1. Zr5O2 in C2/c, #15: r2SCAN elastic stiffness constant C46 -9.0 GPa
2. Zn3CuPd2Zr3 in P-62m, #189: r2SCAN elastic stiffness constant C11 195 GPa, elastic stiffness constant C12 97.5 GPa, elastic stiffness constant C13 121 GPa, elastic stiffness constant C33 159 GPa, elastic stiffness constant C44 67.9 GPa
3. SrP15 in P-1, #2: r2SCAN+rVV10 elastic stiffness constant C24 14.0 GPa, elastic stiffness constant C25 -4.1 GPa, elastic stiffness constant C26 43.9 GPa, elastic stiffness constant C34 -0.7 GPa, elastic stiffness constant C35 4.1 GPa, elastic stiffness constant C36 2.1 GPa
4. Sr2Cu5Zn4 in Fmmm: r2SCAN elastic stiffness constant C44 30.4 GPa, elastic stiffness constant C55 49.5 GPa, elastic stiffness constant C66 27.8 GPa
5. Ga6Zn6Y in Immm, #71: r2SCAN elastic stiffness constant C44 31.7 GPa, elastic stiffness constant C55 5.6 GPa, elastic stiffness constant C66 7.7 GPa
6. Bi4Ti3Sr in Fmmm, #69: r2SCAN+rVV10 elastic stiffness constant C11 129 GPa, elastic stiffness constant C12 29.3 GPa, elastic stiffness constant C13 28.0 GPa, elastic stiffness constant C22 128 GPa, elastic stiffness constant C23 37.0 GPa, elastic stiffness constant C33 98.2 GPa
7. Ni2DyGe2 in I4/mmm, #139: r2SCAN elastic stiffness constant C11 219 GPa, elastic stiffness constant C12 69.3 GPa, elastic stiffness constant C13 102 GPa, elastic stiffness constant C33 202 GPa, elastic stiffness constant C44 57.9 GPa, elastic stiffness constant C66 41.5 GPa
8. GaInMg in Amm2, #38: r2SCAN elastic stiffness constant C44 6.9 GPa, elastic stiffness constant C55 13.1 GPa, elastic stiffness constant C66 11.3 GPa
9. Mo3Eu2O12 in C2/c, #15: r2SCAN elastic stiffness constant C11 138 GPa, elastic stiffness constant C12 53.4 GPa, elastic stiffness constant C13 60.9 GPa, elastic stiffness constant C22 85.3 GPa, elastic stiffness constant C23 27.4 GPa, elastic stiffness constant C33 114 GPa
10. LiSc(BH4)4 in Ccc2: r2SCAN elastic stiffness constant C44 0.5 GPa, elastic stiffness constant C55 1.5 GPa, elastic stiffness constant C66 4.3 GPa
11. AgCrZrS4 in Cm: r2SCAN elastic stiffness constant C44 39.1 GPa, elastic stiffness constant C55 29.5 GPa, elastic stiffness constant C66 10.8 GPa, elastic stiffness constant C15 5.5 GPa, elastic stiffness constant C25 2.7 GPa, elastic stiffness constant C35 -15.6 GPa
12. Pt6Fe5Ge in Immm, #71: r2SCAN elastic stiffness constant C11 287 GPa, elastic stiffness constant C12 160 GPa, elastic stiffness constant C13 190 GPa, elastic stiffness constant C22 313 GPa, elastic stiffness constant C23 159 GPa, elastic stiffness constant C33 279 GPa